First-principles data

Cl/Al(100) at a coverage of 18.9 atoms/nm², recoil ejection of AlCl2 from the surface, kick along the outward normal to the group AlCl2 as a whole, which has 2 Al-Cl bonds to the surface and whose Al lies 1.30 Å below the highest atom, 1.27 nm² cell at 0 K
functional: RPBE on r2SCAN geometries
remark: the same calculation in r2SCAN missed its lab check on differences between elements' cohesive energies
frozen-atom removal energy (to take neutral AlCl2 far away with every atom frozen): 1.44 eV

Si(110), with one H on each top Si atom, then modified (added HCl: 0.8 per nm²), recoil ejection of SiCl from the surface, kick along the outward normal to the group SiCl as a whole, which has 3 Si-Si bonds to the surface and whose Si lies 2.59 Å below the highest atom, 1.25 nm² cell at 0 K
functional: DFT-r2SCAN
remark: this method missed its lab check on differences between elements' cohesive energies
frozen-atom removal energy (to take neutral SiCl far away with every atom frozen): 6.64 eV

amorphous HfO2 with 6.7 OH per nm², then modified (added HCl: 5.0 per nm²), recoil ejection of HfCl3 from the surface, kick along the outward normal to the group HfCl3 as a whole with ligands that it shared with its neighbours, which has 4 Hf-O and 1 Cl-Hf bonds to the surface and whose Hf lies 1.85 Å below the highest atom, 1.19 nm² cell at 0 K
functional: DFT-r2SCAN
remark: not checked against measurements; a learned potential made the glass
frozen-atom removal energy (to take neutral HfCl3 far away with every atom frozen): 14.01 eV